DFT results

rev-vdW-DF2 gives AuICl$_2$ [C222$_1$] an enthalpy of formation of -0.26 eV/atom.
r²SCAN gives K$_4$OCl$_2$ [C2/m] an enthalpy of formation of -1.75 eV/atom.
r2SCAN+rVV10 predicts that PdHfS$_4$ [P$\bar{3}$m1] has an enthalpy of formation of -1.02 eV/atom.
r²SCAN predicts that CsLuMo2O8 [P-3m1] has an enthalpy of formation of -2.62 eV/atom.